Simulation summary

alpha-gallium(III) nitride, interstitial Ti, charge +1, spin 3/2, about C3v symmetry, nucleus: Ga with 4 N at 1.84 to 2.05 Å and 1 Ti at 2.34 Å, 2.34 Å from the atom with the most spin, mean of 3 alike / PBEsol on HSE06 geometries (remark: the ground state is unsure; the isotropic part lacks core polarization) / gallium-69 contact hyperfine constant 83.7 MHz / ⁶⁹Ga anisotropic hyperfine parameter b (A∥ = a + 2b) 5.87 MHz